According to transition-state theory on r²SCAN+rVV10, 1,3-diisopropylimidazol-2-ylidene adsorbed on amorphous Al2O3 with 7.2 OH per nm² (2.22 nm² cell, gas at 10 Pa) (remark: not checked against measurements; one patch of a glass that a learned potential made; the slab has a lower form) has a log10 of the equilibrium fractional coverage by the intact molecule, ignoring reactions (250 °C) of 0.0.